compound	theory	result
RbLuS₂(0001) grown on BaHfN₂(001)	r2SCAN+rVV10 with HSE06 band edges	valence band offset of RbLuS₂ with respect to BaHfN₂ -0.355 eV; conduction band offset of RbLuS₂ with respect to BaHfN₂ 0.735 eV
SrSe(100) grown on GeAsSe(001)	r2SCAN+rVV10 with HSE06 band edges	valence band offset of SrSe with respect to GeAsSe 0.618 eV; conduction band offset of SrSe with respect to GeAsSe 1.28 eV